First-principles data

Ti2Fe3Pt4 (C2/m), (001) surface, 7.7 Å film
functional: BEEF-vdW
remark: doubtful: it includes the strain energy of another functional's geometry
surface energy: 2.15 J/m2

Pd₄SeS₃ (No. 2)
functional: r2SCAN
energy of formation: -0.46 eV/atom

In6Ga2As5Sb3 (Pm), Si substituting for As (site 3 of 5), 1 in 10
functional: HSE06
substitution energy: 1.57 eV

Ca₂ZnO₃ (calcium zinc oxide) (No. 71), (010) slab, film thickness 14.0 Å
functional: r2SCAN
calculated band gap: 3.04 eV